{"formula": "Ge2Si3", "sg": "C2/m", "case": "neutral Ge vacancy (next to 4 Ge), 30-atom cell, Si-rich", "xc": "MACE-MPA-0 (machine-learned potential)", "formation energy [eV]": 1.72}